Simulation summary

formula	symmetry	method	calculated least direct gap [eV]
Cs2AuPO4	C2/m	DFT (r2SCAN)	3.07
CdZnInSbTe2	Cc	hybrid DFT (HSE06)	1.31